Simulation summary

When cubic magnesium stannide (+3% biaxial strain in the (001) plane) is calculated with WC+SOC, the density of states within about 0.2 eV of the Fermi level is 0.108 states/eV per atom.